Simulation summary

- Mo2W3N5 (molybdenum tungsten nitride) [P-6m2, hexagonal]: DFT (PBE) density of states within about 0.2 eV of the Fermi level 0.581 states/eV per atom
- ZnNiPCl [I-4m2, tetragonal], pressurized to 6 GPa: DFT-LDA density of states within about 0.2 eV of the Fermi level 0.539 states/eV per atom
- Zr2NbO6 (zirconium niobium oxide) [Immm, orthorhombic]: WC density of states within about 0.2 eV of the Fermi level 0.622 states/eV per atom
- PtZnOSe [R3m, rhombohedral]: DFT (PBEsol) density of states within about 0.2 eV of the Fermi level 0.398 states/eV per atom, mean Fermi velocity 5.698 10⁵ m/s
- LuMnNi4In2 [R-3m], -0.8% biaxial strain in the (0001) plane: DFT (PBE) density of states within about 0.2 eV of the Fermi level 0.585 states/eV per atom, spin polarisation near the Fermi level -21.68 %, largest spin moment on one atom 3.579 μB, energy relative to the unstrained cell 1.332 meV/atom, mean in-plane stress, positive in tension -1.815 GPa
- intermetallic Ag3AuCu2Sn2 [Pm, monoclinic], (010)-plane biaxial strain: +1.5%: DFT (PBEsol) density of states within about 0.2 eV of the Fermi level 0.263 states/eV per atom, mean in-plane stress, positive in tension 1.342 GPa
- TaO2 (tantalum oxide), 2D sheet: DFT (PBEsol) density of states within about 0.2 eV of the Fermi level 0.687 states/eV per atom
- NbTe2, sheet: DFT (PBE) density of states within about 0.2 eV of the Fermi level 1.137 states/eV per atom